formula  space group  method  remark  formation enthalpy [eV atom⁻¹]
monoclinic ordered Ti5Si0.5Ge0.5  C2/m  SCAN+rVV10  doubtful: it includes the strain energy of another functional's geometry  -0.29